monoclinic MoMnAl₂Ge₂ (C2, no. 5) / DFT-r2SCAN / shear modulus 83 GPa / Young's modulus 205 GPa
trigonal MgBe₈C₃N₂ (P3̄m1, no. 164) / r2SCAN+rVV10 / shear modulus 212 GPa / Young's modulus 471 GPa
SrCa5Mn2As2F10 (R-3m) / r2SCAN+U / shear modulus 33 GPa / Young's modulus 86 GPa
hexagonal NiMo₂N₃ (P6₃/mmc, no. 194) / DFT-r2SCAN / shear modulus 135 GPa / Young's modulus 351 GPa
triclinic CuFeO(OH)₂F (P1̄, no. 2) / r2SCAN+U+rVV10 / shear modulus 49 GPa / Young's modulus 126 GPa
monoclinic HfTi₂Mn₈Zn (Cm, no. 8) / DFT-r2SCAN / shear modulus 71 GPa / Young's modulus 160 GPa
monoclinic ThZr₅Ni₂ (Cm, no. 8) / DFT-r2SCAN / shear modulus 38 GPa / Young's modulus 100 GPa
monoclinic Ti₃VO₅ (Cm, no. 8) / DFT-r2SCAN / shear modulus 84 GPa / Young's modulus 220 GPa
cubic HfMn₃N (Pm3̄m, no. 221) / DFT-r2SCAN / shear modulus 81 GPa / Young's modulus 205 GPa
Ti2Ta4Cr11Si (P-3m1) / DFT-r2SCAN / shear modulus 104 GPa / Young's modulus 274 GPa
Sr4Sb2O9 (P321) / DFT-r2SCAN / shear modulus 44 GPa / Young's modulus 113 GPa
tetragonal Ta₂CN (I4₁/amd, no. 141) / DFT-r2SCAN / shear modulus 162 GPa / Young's modulus 417 GPa
cubic MnNi₃Si₈ (Pm3̄m, no. 221) / DFT-r2SCAN / shear modulus 69 GPa / Young's modulus 181 GPa
tetragonal Fe₃H (P4̄m2, no. 115) / DFT-r2SCAN / shear modulus 59 GPa / Young's modulus 158 GPa
rhombohedral PbY₂ZrO₆ (R3, no. 146) / DFT-r2SCAN / shear modulus 60 GPa / Young's modulus 157 GPa
orthorhombic TaMo₂GaB₄ (Pmmm, no. 47) / DFT-r2SCAN / shear modulus 102.8 GPa / Young's modulus 274 GPa
monoclinic ScVO(PO₄) (C2/c, no. 15) / r2SCAN+U / shear modulus 86 GPa / Young's modulus 218 GPa
LiCuFeNbO5 (C2) / DFT-r2SCAN / shear modulus 33 GPa / Young's modulus 92 GPa
tetragonal molybdenum dioxide / r2SCAN+U / shear modulus 100 GPa / Young's modulus 263 GPa
orthorhombic LiMgTi₄V₂N₈ (C222, no. 21) / DFT-r2SCAN / shear modulus 190 GPa / Young's modulus 454 GPa
tetragonal Fe₂O(O₂)₂ (I422, no. 97) / r2SCAN+U / shear modulus 24 GPa / Young's modulus 67 GPa
rhombohedral Sc₃HfH₈ (R3̄m, no. 166) / DFT-r2SCAN / shear modulus 70 GPa / Young's modulus 175 GPa
Ba2CrMn2P2O2 (I-4m2) / DFT-r2SCAN / shear modulus 53 GPa / Young's modulus 128 GPa
cubic TaNb₃Mn₈Sn₄ (Pm3̄m, no. 221) / DFT-r2SCAN / shear modulus 48 GPa / Young's modulus 126 GPa